We ran r2SCAN shifted to the HSE06 gap on LaHfTa3O11 (space group C2) and found that its refractive index n along [010] at λ = 589 nm is 2.11, its refractive index na at 589 nm is 2.12 and its refractive index nc at 589 nm is 2.13.

When Cu2BeSiSe4 (space group I-42m) is calculated with r2SCAN shifted to the HSE06 gap, the no(589 nm) is 2.93 and the refractive index nc at 589 nm is 3.09.

We ran r2SCAN shifted to the HSE06 gap on AgBeF3 (space group C2/c) and found that its RI (589 nm, ⊥ bc plane) is 1.52, its refractive index n along [010] at λ = 589 nm is 1.54 and its refractive index nc at 589 nm is 1.56.

When Li3Pm2DyTe6 (space group C2/m) is calculated with r2SCAN+rVV10 shifted to the HSE06 gap, the refractive index along c* at a wavelength of 589 nm is 3.06, the refractive index n along [010] at λ = 589 nm is 3.31 and the refractive index na at 589 nm is 3.31.

When Li2BeBr4 (space group I-42m) is calculated with r2SCAN+rVV10 shifted to the HSE06 gap, the no(589 nm) is 1.75 and the refractive index nc at 589 nm is 1.74.

We ran r2SCAN shifted to the HSE06 gap on SmYbS3 (space group Cmcm) and found that its refractive index na at 589 nm is 1.82, its refractive index n along [010] at λ = 589 nm is 3.06 and its refractive index nc at 589 nm is 2.02.

We ran r2SCAN shifted to the HSE06 gap on PbBi2CdO6 (space group R3) and found that its no(589 nm) is 2.53 and its refractive index nc at 589 nm is 2.42.

When beta-lithium ferrophosphate is calculated with r2SCAN+U shifted to the HSE06 gap, the refractive index na at 589 nm is 1.73, the refractive index n along [010] at λ = 589 nm is 1.75 and the refractive index nc at 589 nm is 1.74. When LiFePO4 (triphylite, Pnma) is measured, the refractive index is 1.696 (at 589 nm, least principal value) and the refractive index is 1.694 (at 589 nm, least principal value).

We ran r2SCAN+rVV10 shifted to the HSE06 gap on TlPbNpBr6 (space group Cc) and found that its refractive index nc at 589 nm is 2.03, its refractive index na at 589 nm is 2.13 and its refractive index n along [010] at λ = 589 nm is 2.15.

We ran r2SCAN+U shifted to the HSE06 gap on MnInWO6 (space group P42nm) and found that its no(589 nm) is 2.36 and its refractive index nc at 589 nm is 2.66.

When Cu5O4(PO4)2 (space group P-1) is calculated with r2SCAN shifted to the HSE06 gap, the refractive index n at 20° from [100] (λ = 589 nm) is 3.08, the n at 589 nm along the indicatrix axis 29° from the crystallographic c axis is 3.59 and the n(589 nm) at 41° from the b axis is 4.58.

We ran r2SCAN+U shifted to the HSE06 gap on Li2Fe2O(PO4)2F (space group P1) and found that its refractive index n at 38° from [100] (λ = 589 nm) is 2.16, its n(589 nm) at 49° from the b axis is 2.56 and its n at 589 nm along the indicatrix axis 14° from the crystallographic c axis is 2.66.